formula & space group & system & theory & result \\
\hline
trigonal ordered ZnS0.25Se0.75 & P3m1 & -1% biaxial strain in the (0001) plane & PBEsol & cell volume per atom 21.3 Å³/atom \\
tetragonal In2BP3 & I-4m2 & - & PET-OMat-S (machine-learned potential) & E_form 0.05 eV/atom \\
NbSi & P213 & - & SevenNet-l3i5 (machine-learned potential) & cell volume per atom 16.3 Å³/atom \\
rhombohedral Zr2HfS6 & R-3 & - & HSE06+D3 & calculated smallest direct gap 2.323 eV \\